- ZrNi6In (space group P4/mmm): r2SCAN principal component of the electric field gradient at the zirconium site 1.68 ×10²¹ V/m², Zr quadrupolar asymmetry parameter η_Q 0.00, abs(C_Q) for Zr 7.17 MHz, highest-frequency Zr NQR line 2.15 MHz, principal component of the electric field gradient at the indium site -0.14 ×10²¹ V/m², In quadrupolar asymmetry parameter η_Q 0.00
- Li2Cr3NbO8 (space group P63mc): r2SCAN+U electron density-of-states effective mass 10 m0, effective density of states in the conduction band at 300 K 7.9e+20 cm⁻³, gap to the next-higher conduction band in the same spin channel 0.00 eV, effective hole mass 14 m0, density of states effective mass of holes 17 m0, effective density of states in the valence band at 300 K 1.8e+21 cm⁻³
- Ba2H3Br (space group P-3m1): r2SCAN m_e* in the ab plane 0.61 m0, m_e* along c 0.45 m0
- Sc4P3Te (space group P63/mmc): r2SCAN calculated VBM–CBM gap 0.00 eV